Crystal; Space group; Theory; Remark; Result
NaZnAs; P4/nmm; r2SCAN shifted to the HSE06 gap; -; "computed optical absorption onset relative to E_g 0.18 eV; photon energy at which the direct absorption coefficient reaches 10 μm⁻¹ 2.51 eV; α at 589 nm (direct transitions only) 7.1 per μm; ideal PCE at 0.5 μm absorber thickness (direct transitions only) 26.8 %"
Cs2Zn3SiAs4; C222; r2SCAN+rVV10 shifted to the HSE06 gap; -; "computed optical absorption onset relative to E_g 1.13 eV; photon energy at which the direct absorption coefficient reaches 10 μm⁻¹ 2.70 eV; α at 589 nm (direct transitions only) 1.8 per μm; ideal PCE at 0.5 μm absorber thickness (direct transitions only) 11.7 %"
Rb2BiUTe4; P2/m; r2SCAN+rVV10 shifted to the HSE06 gap; -; "computed optical absorption onset relative to E_g 0.29 eV; photon energy at which the direct absorption coefficient reaches 10 μm⁻¹ 1.99 eV; α at 589 nm (direct transitions only) 11 per μm; ideal PCE at 0.5 μm absorber thickness (direct transitions only) 25.6 %"
ZnSe; R3m; r2SCAN shifted to the HSE06 gap; -; "computed optical absorption onset relative to E_g 0.05 eV; photon energy at which the direct absorption coefficient reaches 10 μm⁻¹ 3.87 eV; α at 589 nm (direct transitions only) 0.00 per μm; ideal PCE at 0.5 μm absorber thickness (direct transitions only) 12.2 %"
BaNiAtO6; C2; r2SCAN+U shifted to the HSE06 gap; -; "computed optical absorption onset relative to E_g 0.00 eV; photon energy at which the direct absorption coefficient reaches 10 μm⁻¹ 3.20 eV; α at 589 nm (direct transitions only) 0.00 per μm; ideal PCE at 0.5 μm absorber thickness (direct transitions only) 15.8 %"
V(SeO3)2; P21/c; r2SCAN+U shifted to the HSE06 gap; -; "computed optical absorption onset relative to E_g 0.26 eV; photon energy at which the direct absorption coefficient reaches 10 μm⁻¹ 4.03 eV; α at 589 nm (direct transitions only) 0.00 per μm; ideal PCE at 0.5 μm absorber thickness (direct transitions only) 9.1 %"
Sr2UVS6; P-1; r2SCAN shifted to the HSE06 gap; -; "computed optical absorption onset relative to E_g 0.31 eV; photon energy at which the direct absorption coefficient reaches 10 μm⁻¹ 2.05 eV; α at 589 nm (direct transitions only) 15 per μm; ideal PCE at 0.5 μm absorber thickness (direct transitions only) 20.4 %"
Tl4SnTe3; I4/mcm; r2SCAN+rVV10 shifted to the HSE06 gap; -; "computed optical absorption onset relative to E_g 0.48 eV; photon energy at which the direct absorption coefficient reaches 10 μm⁻¹ 1.00 eV; α at 589 nm (direct transitions only) 64 per μm; ideal PCE at 0.5 μm absorber thickness (direct transitions only) 1.6 %"
CsV3O(PO4)(P2O7)2; Cm; r2SCAN+U shifted to the HSE06 gap; -; "computed optical absorption onset relative to E_g 0.21 eV; photon energy at which the direct absorption coefficient reaches 10 μm⁻¹ 2.68 eV; α at 589 nm (direct transitions only) 0.00 per μm; ideal PCE at 0.5 μm absorber thickness (direct transitions only) 8.6 %"
LaCrO4; I41/amd; r2SCAN+U shifted to the HSE06 gap; -; "computed optical absorption onset relative to E_g 0.12 eV; photon energy at which the direct absorption coefficient reaches 10 μm⁻¹ 4.14 eV; α at 589 nm (direct transitions only) 0.00 per μm; ideal PCE at 0.5 μm absorber thickness (direct transitions only) 7.9 %"
Sr4MgV3O12; I4/mmm; r2SCAN+U shifted to the HSE06 gap; -; "computed optical absorption onset relative to E_g 0.54 eV; photon energy at which the direct absorption coefficient reaches 10 μm⁻¹ 2.48 eV; α at 589 nm (direct transitions only) 0.18 per μm; ideal PCE at 0.5 μm absorber thickness (direct transitions only) 11.6 %"
Rb3Ag3P2; R-3m; r2SCAN+rVV10 shifted to the HSE06 gap; -; "computed optical absorption onset relative to E_g 0.02 eV; photon energy at which the direct absorption coefficient reaches 10 μm⁻¹ 2.48 eV; α at 589 nm (direct transitions only) 2.9 per μm; ideal PCE at 0.5 μm absorber thickness (direct transitions only) 22.0 %"
K3Ta2AsSe11; Cc; r2SCAN+rVV10 shifted to the HSE06 gap; -; "computed optical absorption onset relative to E_g 0.05 eV; photon energy at which the direct absorption coefficient reaches 10 μm⁻¹ 2.45 eV; ideal PCE at 0.5 μm absorber thickness (direct transitions only) 21.5 %"
Li2ZrI6; R-3; r2SCAN shifted to the HSE06 gap + SOC; -; "computed optical absorption onset relative to E_g 0.13 eV; photon energy at which the direct absorption coefficient reaches 10 μm⁻¹ 2.62 eV; α at 589 nm (direct transitions only) 0.00 per μm; ideal PCE at 0.5 μm absorber thickness (direct transitions only) 14.7 %"
Li12PuN6; R-3; r2SCAN shifted to the HSE06 gap; -; "computed optical absorption onset relative to E_g 0.03 eV; photon energy at which the direct absorption coefficient reaches 10 μm⁻¹ 3.20 eV; α at 589 nm (direct transitions only) 0.00 per μm; ideal PCE at 0.5 μm absorber thickness (direct transitions only) 9.7 %"
Ra2ScWO6; R-3m; r2SCAN+U shifted to the HSE06 gap; -; "computed optical absorption onset relative to E_g 0.48 eV; photon energy at which the direct absorption coefficient reaches 10 μm⁻¹ 1.31 eV; α at 589 nm (direct transitions only) 1.7 per μm; ideal PCE at 0.5 μm absorber thickness (direct transitions only) 14.6 %"
Li4RhGeO6; C2; r2SCAN shifted to the HSE06 gap; -; "computed optical absorption onset relative to E_g 0.01 eV; photon energy at which the direct absorption coefficient reaches 10 μm⁻¹ 1.81 eV; ideal PCE at 0.5 μm absorber thickness (direct transitions only) 24.8 %"
Ac2IrO6; P21/c; r2SCAN shifted to the HSE06 gap; -; "computed optical absorption onset relative to E_g 0.15 eV; photon energy at which the direct absorption coefficient reaches 10 μm⁻¹ 2.25 eV; α at 589 nm (direct transitions only) 0.67 per μm; ideal PCE at 0.5 μm absorber thickness (direct transitions only) 18.8 %"
Na2CaTeS4; Imma; r2SCAN shifted to the HSE06 gap; -; "computed optical absorption onset relative to E_g 0.73 eV; photon energy at which the direct absorption coefficient reaches 10 μm⁻¹ 2.39 eV; α at 589 nm (direct transitions only) 4.8 per μm; ideal PCE at 0.5 μm absorber thickness (direct transitions only) 13.7 %"
MgPtIrO6; P-31c; r2SCAN shifted to the HSE06 gap; -; "computed optical absorption onset relative to E_g 0.04 eV; photon energy at which the direct absorption coefficient reaches 10 μm⁻¹ 1.37 eV; α at 589 nm (direct transitions only) 46 per μm; ideal PCE at 0.5 μm absorber thickness (direct transitions only) 31.5 %"
Na4TaNb3N8; R-3m; r2SCAN shifted to the HSE06 gap; -; "computed optical absorption onset relative to E_g 0.20 eV; photon energy at which the direct absorption coefficient reaches 10 μm⁻¹ 2.37 eV; α at 589 nm (direct transitions only) 0.85 per μm; ideal PCE at 0.5 μm absorber thickness (direct transitions only) 19.5 %"
Sr2AcCoO5; I4/mcm; r2SCAN+U shifted to the HSE06 gap; -; "computed optical absorption onset relative to E_g 0.56 eV; photon energy at which the direct absorption coefficient reaches 10 μm⁻¹ 3.57 eV; α at 589 nm (direct transitions only) 0.00 per μm; ideal PCE at 0.5 μm absorber thickness (direct transitions only) 3.8 %"
GaPuCl5; C2/c; r2SCAN+rVV10 shifted to the HSE06 gap; -; "computed optical absorption onset relative to E_g 0.19 eV; photon energy at which the direct absorption coefficient reaches 10 μm⁻¹ 1.19 eV; ideal PCE at 0.5 μm absorber thickness (direct transitions only) 22.7 %"
NaSrVS4; P21/m; r2SCAN shifted to the HSE06 gap; -; "computed optical absorption onset relative to E_g 0.38 eV; photon energy at which the direct absorption coefficient reaches 10 μm⁻¹ 2.61 eV; α at 589 nm (direct transitions only) 0.00 per μm; ideal PCE at 0.5 μm absorber thickness (direct transitions only) 10.9 %"
KPb2UCl8; P2/m; r2SCAN+U shifted to the HSE06 gap; -; "computed optical absorption onset relative to E_g 0.41 eV; photon energy at which the direct absorption coefficient reaches 10 μm⁻¹ 5.26 eV; α at 589 nm (direct transitions only) 0.00 per μm; ideal PCE at 0.5 μm absorber thickness (direct transitions only) 12.5 %"
Na2PaTaN4; P2/m; r2SCAN shifted to the HSE06 gap; -; "computed optical absorption onset relative to E_g 0.91 eV; photon energy at which the direct absorption coefficient reaches 10 μm⁻¹ 3.19 eV; α at 589 nm (direct transitions only) 0.00 per μm; ideal PCE at 0.5 μm absorber thickness (direct transitions only) 5.3 %"
Ac2CuCoO6; C2/m; r2SCAN+U shifted to the HSE06 gap; -; "computed optical absorption onset relative to E_g 0.84 eV; photon energy at which the direct absorption coefficient reaches 10 μm⁻¹ 2.09 eV"
Nd2O2Te; I4/mmm; r2SCAN shifted to the HSE06 gap; 4f levels left out; "computed optical absorption onset relative to E_g 0.71 eV; photon energy at which the direct absorption coefficient reaches 10 μm⁻¹ 3.14 eV; α at 589 nm (direct transitions only) 0.00 per μm; ideal PCE at 0.5 μm absorber thickness (direct transitions only) 3.6 %"
Ba2Bi2Se5; P-3m1; r2SCAN+rVV10 shifted to the HSE06 gap; -; "computed optical absorption onset relative to E_g 0.65 eV; photon energy at which the direct absorption coefficient reaches 10 μm⁻¹ 2.26 eV; α at 589 nm (direct transitions only) 3.7 per μm; ideal PCE at 0.5 μm absorber thickness (direct transitions only) 19.6 %"
Th2TiN4; Cmce; r2SCAN shifted to the HSE06 gap; -; "computed optical absorption onset relative to E_g 0.02 eV; photon energy at which the direct absorption coefficient reaches 10 μm⁻¹ 2.41 eV; α at 589 nm (direct transitions only) 4.3 per μm; ideal PCE at 0.5 μm absorber thickness (direct transitions only) 32.6 %"
Cs2RbBAs2; C2/c; r2SCAN+rVV10 shifted to the HSE06 gap; -; "computed optical absorption onset relative to E_g 0.16 eV; photon energy at which the direct absorption coefficient reaches 10 μm⁻¹ 2.57 eV; α at 589 nm (direct transitions only) 0.00 per μm; ideal PCE at 0.5 μm absorber thickness (direct transitions only) 15.3 %"
GaGeTe; R-3m; r2SCAN+rVV10 shifted to the HSE06 gap; -; "computed optical absorption onset relative to E_g 0.75 eV; photon energy at which the direct absorption coefficient reaches 10 μm⁻¹ 2.52 eV; α at 589 nm (direct transitions only) 6.2 per μm; ideal PCE at 0.5 μm absorber thickness (direct transitions only) 17.1 %"